Simulation summary

Q: What does PBEsol+DMFT at 600 K, paramagnetic give for Na₄MnO₄ (Fmm2)?
A: The largest instantaneous local moment along one axis by DMFT is 3.10 μB, the paramagnet's largest lasting local moment along one axis by DMFT is 2.89 μB and the gap of the paramagnet by DMFT is 0.8 eV.

Task: estimate the r²SCAN+DMFT at 600 K, paramagnetic result for TiRu₃O₈ (Immm).
Answer: largest instantaneous local moment along one axis by DMFT 1.90 μB, paramagnet's largest lasting local moment along one axis by DMFT 1.10 μB and paramagnet's gap by DMFT 0.0 eV

Q: What does r²SCAN+DMFT at 600 K, paramagnetic give for BiNi2ScO6 (R3)?
A: The largest instantaneous local moment along one axis by DMFT is 1.90 μB and the paramagnet's largest lasting local moment along one axis by DMFT is 1.86 μB.

Task: estimate the PBEsol+DMFT at 600 K, paramagnetic result for Co₃B₇O₁₃I (R3c).
Answer: largest instantaneous local moment along one axis by DMFT 2.93 μB, paramagnet's largest lasting local moment along one axis by DMFT 2.90 μB and gap of the paramagnet by DMFT 4.8 eV

Task: estimate the r²SCAN+DMFT at 600 K, paramagnetic result for Cu₃O₄ (P2₁/c) (double counting: following, bands: r2scan, kelvin: 600).
Answer: largest instantaneous local moment along one axis by DMFT 0.90 μB

Q: What does PBEsol+DMFT at 600 K, paramagnetic give for NaSrNbVO₆ (P2₁)?
A: The largest instantaneous local moment along one axis by DMFT is 1.56 μB, the paramagnet's largest lasting local moment along one axis by DMFT is 0.94 μB and the paramagnet's gap by DMFT is 0.3 eV.

Task: estimate the r²SCAN+DMFT at 600 K, paramagnetic result for VB₂O₄ (P2₁/c).
Answer: largest instantaneous local moment along one axis by DMFT 3.02 μB, paramagnet's largest lasting local moment along one axis by DMFT 2.97 μB and gap of the paramagnet by DMFT 4.3 eV

Task: estimate the PBEsol+DMFT at 600 K, paramagnetic result for CoSb2S2O4F12 (P-1).
Answer: largest instantaneous local moment along one axis by DMFT 2.93 μB, paramagnet's largest lasting local moment along one axis by DMFT 2.91 μB and gap of the paramagnet by DMFT 3.2 eV